| Compound | Symmetry | System | Method | Remark | E_form [eV] |
|---|---|---|---|---|---|
| Ni3Sn4 | R-3m | neutral Ni-on-Sn antisite (6-fold site), 28-atom cell, Sn-rich | rev-vdW-DF2 | doubtful: it includes the strain energy of another functional's geometry | 1.71 |